[PBE+D3(BJ)] trigonal Te (space group P3221), +0.8% uniaxial strain along [11-20]: average transverse strain = -0.212 %
[PBEsol] dolomite-type BaB2TiO6 (space group R-3), +3% uniaxial strain along [0001]: average transverse strain = -0.610 %
[rev-vdW-DF2] WNbTe₄ (space group P6̄m2), +3% uniaxial strain along [1-100]: average transverse strain = -0.722 %
[r2SCAN] stannite copper cadmium tin selenide (space group I4̄2m), +3% uniaxial strain along [110]: average transverse strain = -0.991 %
[PBE] ordered Hf₀.₅Zr₀.₅Si₀.₅Ge₀.₅O₄ (space group I4̄m2), +1.5% uniaxial strain along [110]: average transverse strain = -0.527 %
[PBEsol] SiO2 (space group P6222), +0.75% uniaxial strain along [1-100]: average transverse strain = -0.247 %
[PBE] ordered Mg₀.₂₅Cd₀.₇₅Te (space group P3m1), +2% uniaxial strain along [11-20]: average transverse strain = -0.662 %
[PBE] AlGaO₃ (space group R3c), -1% uniaxial strain along [0001] (remark: doubtful): average transverse strain = 0.202 %
[r2SCAN] 10H-SiC (space group P3m1), +2.4% uniaxial strain along [1-100]: average transverse strain = -0.301 %
[LDA] TiVCN (space group R3m), -0.5% uniaxial strain along [0001]: average transverse strain = 0.125 %
[PBE] ordered Sn₀.₅Ge₀.₅Se₀.₅Te₀.₅ (space group R3m), +1% uniaxial strain along [0001]: average transverse strain = -0.201 %
[PBE] Ruddlesden–Popper Nb₂SrLi₂O₇ (space group I4/mmm), +1.5% uniaxial strain along [001]: average transverse strain = -0.239 %
[PBEsol] Al₅Ni₂ (space group I4/mmm), +1.2% uniaxial strain along [110]: average transverse strain = -0.314 %
[PBE] spherocobaltite (cobalt carbonate), -1.5% uniaxial strain along [0001]: average transverse strain = 0.325 %
[PBE+D3(BJ)] HfSnS4 (space group P-3m1), +0.5% uniaxial strain along [11-20]: average transverse strain = -0.107 %
[PBE] Ruddlesden-Popper ZrBa₂O₄ (space group I4/mmm), -3% uniaxial strain along [110]: average transverse strain = 0.878 %
[PBEsol] SrBaNBr (space group R3m), +1.2% uniaxial strain along [0001]: average transverse strain = -0.307 %
[PBEsol] CoPd (space group P-6m2), +1.2% uniaxial strain along [11-20]: average transverse strain = -0.367 %
[rev-vdW-DF2] Ge₃Si₅C₅Sn₃ (space group P3m1), -1% uniaxial strain along [1-100]: average transverse strain = 0.244 %
[PBEsol] ordered CdSe₀.₅Te₀.₅ (space group R3̄m), +2.4% uniaxial strain along [0001]: average transverse strain = -0.805 %
[PBE] MnZn5O6 (space group P3m1), +3% uniaxial strain along [11-20]: average transverse strain = -1.112 %
[PBE+D3(BJ)] Bi4S3Te3 (space group R3m), -1% uniaxial strain along [1-100]: average transverse strain = 0.338 %
[PBEsol] tetragonal lead titanate, -0.5% uniaxial strain along [001]: average transverse strain = 0.120 %
[LDA] Zr₄HfCN₄ (space group R3̄m), +3% uniaxial strain along [0001]: average transverse strain = -0.830 %